Calculated properties

When SrPb2F6 (Immm, orthorhombic) is calculated with sX-LDA, the computed smallest direct gap is 6.114 eV.

When zinc metatitanate (010) (Cmc2_1, orthorhombic) (20.5 Å thick film) is calculated with HISS, the computed smallest direct gap is 4.782 eV. In the lab, bulk ZnTiO3 (R-3) shows a band gap of 3.1 eV.

When La2YIn3Te6 (C2/m, monoclinic) is calculated with DFT (LDA), the computed smallest direct gap is 0.874 eV.

We ran mTASK on YHBrI (P6_3mc, hexagonal) and found that its computed smallest direct gap is 4.917 eV.